Simulation summary

| crystal | space group | functional | remark | result |
|---|---|---|---|---|
| PbCdTeO6 | No. 149 | r²SCAN | - | calculated density 7.724 g/cc; avg. NN distance r_NN 2.007 Å; unit-cell parameter a 5.424 Å; lattice constant c 4.584 Å; average distance from the Cd site to its 6 nearest neighbors 2.236 Å |
| C18Cl12 | C2/c | r2SCAN+D3(BJ) | - | calculated density 1.919 g/cc; avg. NN distance r_NN 1.522 Å; unit-cell parameter a 26.86 Å; length of lattice vector b 7.931 Å; lattice constant c 10.44 Å; β (conventional cell) 93.12 degrees |
| CoRu3Mn | No. 107 | r²SCAN | not the ground state; doubtful | calculated density 10.47 g/cc; avg. NN distance r_NN 2.584 Å; lattice constant c 18.23 Å; average distance from the Ru site to its 8 nearest neighbors 2.619 Å |
| Al2OsB2 | No. 127 | r²SCAN | - | calculated density 8.495 g/cc; avg. NN distance r_NN 2.079 Å; unit-cell parameter a 5.730 Å; lattice constant c 3.165 Å; average distance from the Os site to its 4 nearest neighbors 2.339 Å |